crystal & symmetry & functional & maximum first-shell bond length around oxygen [Å] \\
\hline
silicon(IV) oxide & P212121, No. 19 & PBE & 1.626 \\